slab model of the antipolar orthorhombic Pbca ZrO2 (100) surface (free-standing, 6 cation layers), orientation given for a 10.1 × 5.3 × 5.1 Å bulk cell, each surface carrying 2 adsorbed H2O per 27 Å² | r2SCAN+rVV10 (remark: not checked against measurements) | average bond length d_avg in cation layer 1 from the surface (mean of both sides of the slab) 2.138 Å | average bond length d_avg in cation layer 2 from the surface (mean of both sides of the slab) 2.151 Å | average bond length d_avg in cation layer 3 from the surface (mean of both sides of the slab) 2.150 Å